* Si44N62H26 supercell representing amorphous SiN:H with 20 at% H, reaction Si-H + H2 → Si-H + H2 of one molecule with one Si-H bond, attack at Si bearing 1 H and 3 N, leaving H attached to 1 Si, at one 1.48 Å bond selected for a low-energy TS: transition-state theory on r²SCAN+rVV10 (remark: not checked against measurements; the glass is a bond-switching model; other bonds change too; no tunnelling or back reaction) log10 prefactor (s⁻¹, incl. ZPE term, 900 °C) 9.2
* OSG (SiCOH) with two methyl groups per three Si atoms (modeled as Si27C18O45H54), reaction Si-O + H2S → Si-SH + H-O of one molecule with one Si-O bond, for one representative 1.62 Å Si–O bond, attacked Si coordinated by 4 O, leaving O by 2 Si, Si–O–Si angle 139°: transition-state theory on r²SCAN+rVV10 (remark: not checked against measurements; the glass is a bond-switching model; rough, as the saddle's unstable mode wasn't resolved; no tunnelling or back reaction) log10 prefactor (s⁻¹, incl. ZPE term, 25 °C) 11.3, log10 of the first-order rate constant in s⁻¹ at 400 °C for a molecule adjacent to the bond -5.3, common logarithm of the rate per bond in s⁻¹ at sorption equilibrium with 1 bar of gas at 400 °C -9.5, log10 prefactor (s⁻¹, incl. ZPE term, 400 °C) 11.1, log10 of the first-order rate constant in s⁻¹ at 900 °C for a molecule adjacent to the bond 1.6, common logarithm of the rate per bond in s⁻¹ at sorption equilibrium with 1 bar of gas at 900 °C -3.3
* amorphous SiCN:H with a hydrogen content of 39 at.% (simulation cell Si36N22C28H54), reaction Si-C + H2S → Si-SH + H-C of one molecule with one Si-C bond, at a representative 1.85 Å Si–C bond, attacked Si coordinated by 1 H, 1 N and 2 C, leaving C by 1 H and 3 Si at 106°, 110° and 116° to the bond: transition-state theory on r²SCAN+rVV10 (remark: not checked against measurements; the glass is a bond-switching model; rough, as the saddle's unstable mode wasn't resolved; no tunnelling or back reaction) log10 prefactor (s⁻¹, incl. ZPE term, 900 °C) 12.5
* fluorosilicate glass (SiOF) with 7% F (modelled as Si36F8O68), reaction Si-F + H2 → Si-H + HF of one molecule with one Si-F bond, at one 1.59 Å bond picked as typical, with the attacked Si bonded to 1 F and 3 O, and the leaving F to 1 Si: transition-state theory on r²SCAN+rVV10 (remark: not checked against measurements; the glass is a bond-switching model; no tunnelling or back reaction) log10 prefactor (s⁻¹, incl. ZPE term, 25 °C) 9.7, log10 of the first-order rate constant in s⁻¹ at 400 °C for a molecule adjacent to the bond -10.3, common logarithm of the rate per bond in s⁻¹ at sorption equilibrium with 1 bar of gas at 400 °C -12.9, log10 prefactor (s⁻¹, incl. ZPE term, 400 °C) 9.7, log10 of the first-order rate constant in s⁻¹ at 900 °C for a molecule adjacent to the bond -1.9, common logarithm of the rate per bond in s⁻¹ at sorption equilibrium with 1 bar of gas at 900 °C -4.5
* phosphosilicate glass with one P to eight Si (modelled as Si32P4O74), reaction Si-O + HCl → Si-Cl + H-O of one molecule with one Si-O bond, at one 1.63 Å bond picked as typical, with the attacked Si bonded to 4 O, and the leaving O to 2 Si at an angle of 156° to the bond: transition-state theory on r²SCAN+rVV10 (remark: not checked against measurements; the glass is a bond-switching model; the highest of 3 saddles; rough, as the saddle's unstable mode wasn't resolved; a higher saddle may lie on the way; no tunnelling or back reaction) log10 prefactor (s⁻¹, incl. ZPE term, 900 °C) 11.1
* borosilicate glass with four B to 15 Si (modelled as Si30B8O72), reaction Si-O + HF → Si-F + H-O of one molecule with one Si-O bond, at one 1.63 Å bond picked as typical, with the attacked Si bonded to 4 O, and the leaving O to 2 Si at an angle of 124° to the bond: transition-state theory on r²SCAN+rVV10 (remark: not checked against measurements; the glass is a bond-switching model; the highest of 2 saddles; no tunnelling or back reaction) log10 prefactor (s⁻¹, incl. ZPE term, 900 °C) 11.9
* organosilicate glass (SiCOH) with CH2 as a quarter of its bridges (modelled as Si32C16O48H32), reaction Si-C + HF → Si-F + H-C of one molecule with one Si-C bond, at one 1.87 Å bond picked for a low product, with the attacked Si bonded to 2 O and 2 C, and the leaving C to 2 H and 2 Si at angles of 107°, 111° and 116° to the bond: transition-state theory on r²SCAN+rVV10 (remark: not checked against measurements; the glass is a bond-switching model; no tunnelling or back reaction) log10 prefactor (s⁻¹, incl. ZPE term, 25 °C) 13.9, log10 of the first-order rate constant in s⁻¹ at 400 °C for a molecule adjacent to the bond -0.2, common logarithm of the rate per bond in s⁻¹ at sorption equilibrium with 1 bar of gas at 400 °C -3.2, log10 prefactor (s⁻¹, incl. ZPE term, 400 °C) 12.9, log10 of the first-order rate constant in s⁻¹ at 900 °C for a molecule adjacent to the bond 5.1, common logarithm of the rate per bond in s⁻¹ at sorption equilibrium with 1 bar of gas at 900 °C 0.7
* glassy SiO2 of low density, reaction Si-O + HF → Si-F + H-O of one molecule with one Si-O bond, site selected for a low-lying product state, Si–O distance 1.63 Å, first shell of 4 O for the attacked Si and 2 Si for the leaving O, Si–O–Si = 160°: transition-state theory on r²SCAN+rVV10 (remark: not checked against measurements; the glass is a bond-switching model; no tunnelling or back reaction) log10 prefactor (s⁻¹, incl. ZPE term, 900 °C) 12.2
* amorphous Si40C44H60 (SiC:H, [H] = 42 at.%), reaction Si-Si + HF → Si-F + H-Si of one molecule with one Si-Si bond, for cleavage of one typical 2.4 Å bond between the Si under attack (bound to 1 H, 1 C, 2 Si) and the departing Si (bound to 3 C, 1 Si, at 89°, 111° and 119° to that bond): transition-state theory on r²SCAN+rVV10 (remark: not checked against measurements; the glass is a bond-switching model; other bonds change too; the highest of 2 saddles; no tunnelling or back reaction) log10 prefactor (s⁻¹, incl. ZPE term, 25 °C) 14.2, log10 of the first-order rate constant in s⁻¹ at 400 °C for a molecule adjacent to the bond -2.0, common logarithm of the rate per bond in s⁻¹ at sorption equilibrium with 1 bar of gas at 400 °C -4.9, log10 prefactor (s⁻¹, incl. ZPE term, 400 °C) 13.0, log10 of the first-order rate constant in s⁻¹ at 900 °C for a molecule adjacent to the bond 4.1, common logarithm of the rate per bond in s⁻¹ at sorption equilibrium with 1 bar of gas at 900 °C -0.1
* organosilicate glass (SiCOH) with CH3/Si = 1 (Si22C22O33H66 model), reaction Si-O + HF → Si-F + H-O of one molecule with one Si-O bond, single site chosen for a low-energy transition state: bond length 1.63 Å, Si under attack with 3 O and 1 C neighbors, departing O with 2 Si neighbors and a bond angle of 132°: transition-state theory on r²SCAN+rVV10 (remark: not checked against measurements; the glass is a bond-switching model; the highest of 2 saddles; a higher saddle may lie on the way; no tunnelling or back reaction) log10 prefactor (s⁻¹, incl. ZPE term, 25 °C) 12.7, log10 of the first-order rate constant in s⁻¹ at 400 °C for a molecule adjacent to the bond 3.9, common logarithm of the rate per bond in s⁻¹ at sorption equilibrium with 1 bar of gas at 400 °C 1.1, log10 prefactor (s⁻¹, incl. ZPE term, 400 °C) 12.2, log10 of the first-order rate constant in s⁻¹ at 900 °C for a molecule adjacent to the bond 7.2, common logarithm of the rate per bond in s⁻¹ at sorption equilibrium with 1 bar of gas at 900 °C 3.0
* vitreous Si2N2O, reaction Si-O + H2 → Si-H + H-O of one molecule with one Si-O bond, single site chosen for a low-energy transition state: bond length 1.64 Å, Si under attack with 1 O and 3 N neighbors, departing O with 2 Si neighbors and a bond angle of 115°: transition-state theory on r²SCAN+rVV10 (remark: not checked against measurements; a learned potential made the glass; the attacked bond doesn't fully break; no tunnelling or back reaction) log10 prefactor (s⁻¹, incl. ZPE term, 900 °C) 12.0
* amorphous SiOₓ with x = 1.5 (modelled as Si44O66), reaction Si-Si + HF → Si-F + H-Si of one molecule with one Si-Si bond, at one 2.37 Å bond picked for a low product, with the attacked Si bonded to 3 O and 1 Si, and the leaving Si to 2 O and 2 Si at angles of 99°, 109° and 117° to the bond: transition-state theory on r²SCAN+rVV10 (remark: not checked against measurements; the glass is a bond-switching model; other bonds change too; no tunnelling or back reaction) log10 prefactor (s⁻¹, incl. ZPE term, 900 °C) 13.3
* borophosphosilicate glass with three B and two P to 14 Si (modelled as Si28B6P4O75), reaction B-O + HF → B-F + H-O of one molecule with one B-O bond, at one 1.36 Å bond picked as typical, with the attacked B bonded to 3 O, and the leaving O to 1 B and 1 Si at an angle of 124° to the bond: transition-state theory on r²SCAN+rVV10 (remark: not checked against measurements; the glass is a bond-switching model; the attacked bond doesn't fully break; no tunnelling or back reaction) log10 prefactor (s⁻¹, incl. ZPE term, 900 °C) 12.1